| crystal | space group | measured | functional | net moment [μB/atom] |
|---|---|---|---|---|
| alpha-MnTe | P63/mmc | - | r2SCAN+U | 0.00 |
| TiSe5 | Cmcm | - | r2SCAN+D4 | 0.00 |
| CrRuB4 | Pmma | - | SCAN | 0.00 |
| Ti2B3O8 | C2 | - | r2SCAN+U | 0.00 |
| Ge3SiO8 | P-4 | - | r2SCAN | 0.00 |
| Ca5AsS4 | I4/m | - | r2SCAN+rVV10 | 0.10 |
| Ca4Bi6O13 | Amm2 | - | r2SCAN | 0.00 |
| L10 NiPt | P4/mmm | NiPt (disordered, Fm-3m): saturation moment per atom = 0.25 μB (disordered, vibrating sample magnetometer) | r2SCAN | 0.65 |